Calculated properties

orthorhombic ordered PtSi0.5Sn0.5 (Fdd2) was studied in MACE-MPA-0 (machine-learned potential) (remark: doubtful: it relaxed to a cell whose proportions differ from the given one's by over 8%), where its formation enthalpy equals -0.6 eV per atom. trigonal Hf4SnS9Te (P3m1) was studied in r2SCAN+D3(BJ) (remark: doubtful: it includes the strain energy of another functional's geometry), where its formation enthalpy equals -1.5 eV per atom. Within DFT (LDA), tetragonal Au4Cu3Zn (I4/mmm) (remark: doubtful: it includes the strain energy of another functional's geometry) is found to have a formation enthalpy of -0.1 eV per atom. tetragonal Mo4Ag (I4/m) was studied in DFT-r2SCAN, where its formation enthalpy equals 0.4 eV per atom. trigonal Ti2N2Se (P-3m1) was studied in MACE-MPA-0 (machine-learned potential), where its formation enthalpy equals -1.3 eV per atom. monoclinic HfSnS4 (P2/m) was studied in PET-MAD-S 1.6 (machine-learned potential) (remark: doubtful: it includes the strain energy of another functional's geometry), where its formation enthalpy equals -1.1 eV per atom. trigonal Ag2Cu7 (P-31m) was studied in DFT-PBEsol, where its formation enthalpy equals 0.1 eV per atom. Within r2SCAN+rVV10, trigonal W4S2Se5Te (P3m1) is found to have a formation enthalpy of -0.6 eV per atom. tetragonal Ca2ZrO2Se2 (I4/mmm) was studied in DFT-r2SCAN, where its formation enthalpy equals -2.8 eV per atom. tetragonal SrPdNiBiSb (P4/nmm) was studied in PET-OMat-S (machine-learned potential), where its formation enthalpy equals -0.6 eV per atom. tetragonal PbB2Se4 (I422) was studied in MACE-MPA-0 (machine-learned potential), where its formation enthalpy equals -0.2 eV per atom. Within r2SCAN+D3(BJ), orthorhombic LaLuSi2 (Amm2) is found to have a formation enthalpy of -0.8 eV per atom. tetragonal ordered Mg3In0.5Al0.5 (P4/mmm) was studied in PET-OMAD-S (machine-learned potential), where its formation enthalpy equals 0.0 eV per atom. Within DFT-r2SCAN, FeCo5Zn2 (I4/mmm) is found to have a formation enthalpy of -0.1 eV per atom. triclinic La4Sc3InO12 (P-1) was studied in DFT-r2SCAN, where its formation enthalpy equals -3.6 eV per atom. Within DFT-HSE06, rhombohedral Mo4C3 (R-3m) is found to have a formation enthalpy of 0.0 eV per atom.